Calculated properties

CCdSeTi (Pmm2) | PBE | atomic volume: 20 Å3/atom
InSbSeTe$_2$, two-dimensional crystal | HSE06@PBE | computed band gap: 1.1 eV
NaAgAuAs (Amm2), 1 + 1 superlattice | PET-OMAD-S (machine-learned potential) | E$_{form}$: -0.2 eV/atom
ordered In$_{0.5}$Ga$_{0.5}$Sb (P3m1), 3 + 3 superlattice | PET-MAD-S 1.6 (machine-learned potential) | atomic volume: 32 Å3/atom